Simulation summary

Calculations on the Ca1 Ge2 Pd4(001) surface (P4_2/mnm) (9.6 Å thick film) with DFT-PBEsol yield an electronic DOS in a window of about ±0.2 eV centered on the Fermi energy of 0.624 states/eV per atom.

Calculations on Co8 Fe1 (I4/mmm) with hybrid DFT (HSE06) yield an electronic DOS in a window of about ±0.2 eV centered on the Fermi energy of 0.269 states/eV per atom, a spin polarisation in the vicinity of the Fermi level of -29.22 % and a maximum site-projected spin moment of 3.266 μB.

With r²SCAN+D3(BJ)-ATM, we obtain for Se5 Ta1 Te1 Zr2 (Cm) an electronic DOS in a window of about ±0.2 eV centered on the Fermi energy of 0.354 states/eV per atom.

Calculations on the Ga5 In1 Mg6(010) surface (C2/m) (12.9 Å thick film) with r²SCAN+D3(BJ) (remark: doubtful) yield an electronic DOS in a window of about ±0.2 eV centered on the Fermi energy of 0.355 states/eV per atom.